tetragonal ordered Mg0.25Cd0.25Zn0.5O (space group I-4m2, No. 119) by HSE06 -> computed largest energy gap near the Fermi level 1.851 eV, computed energy gap between occupied and unoccupied states 1.851 eV